Computed values

At the r²SCAN level, the (010) facet of O2 Ti1 [Pnma, #62] (9.2 Å film) shows an electron affinity of 4.13 eV. When O2 Ti1 (rutile, P42/mnm) is measured, the electron affinity is 4 eV (single crystal, derived from Au barrier height, assuming effective mass 9 m0, Au Schottky barrier).
At the HSEsol level, a free-standing 2D crystal of Bi1 Sb1 Te3 [R3m, #160] (2 layers) shows a calculated band gap of 0.81 eV.
At the PBEsol level, a (110) film of HfRu (about 9 Å thick) shows a density of states within about 0.2 eV of the Fermi level of 0.585 states/eV per atom.
According to vdW-DF2, MoV4Si3 [I4/mcm] has a formation energy of -0.28 eV per atom.
At the LDA level, a (001) film of MoPt (about 10 Å thick ({10-10} on the underlying hexagonal axes), with Ir for the outermost Pt) shows a density of states within about 0.2 eV of the Fermi level of 0.819 states/eV per atom.
According to LDA+U, Li1 Na1 Nb2 O6 [R3, #146] has a calculated widest gap near the Fermi level of 3.019 eV and a calculated gap between filled and empty levels of 3.019 eV.
At the PW91 level, Te substituting for Cl in Na2HCl [R-3m] (under -0.8% of biaxial strain in the (0001) plane ({111} on the underlying cubic axes), 1 in 7) shows a calculated widest gap near the Fermi level of 3.096 eV and a calculated gap between filled and empty levels of 0.000 eV.
At the PBE level, Fe1 Mn1 Ni3 Pd1 Pt2 [Amm2, #38] shows a magnetic moment of 1.22 μB per atom.
According to PBEsol, O4 Ti1 W1 [Pc, #7] has a formation energy of -2.46 eV per atom.
According to LDA, the (110) facet of Fe1 Mn1 Ni2 [P4/mmm, #123] (7.4 Å film) (remark: doubtful: it includes the strain energy of another functional's geometry) has a surface energy of 2.61 J/m².
According to PBE+D3, a neutral nitrogen vacancy defect (site 3 of 8) in Ge1 N8 Si4 Sn1 [Pm, #6] (28-atom cell, from the pure elements) (remark: doubtful: it includes the strain energy of another functional's geometry) has a formation energy of 2.69 eV.
At the PBEsol level, MnP-type CrP shows a formation energy of -0.66 eV per atom. In the lab, it shows a formation enthalpy of -106.7 kJ/mol (298 K).